YZrRhCu (F4̄3m)
functional: DFT-r2SCAN
real part ε1 of the complex permittivity for 633 nm light: -1.9
imaginary part of the relative permittivity at 633 nm: 12